Crystal & Symmetry & Theory & V/N [Å³/atom] \\
\hline
AgBC4P4 & P-43m & r2SCAN+D4 & 27 \\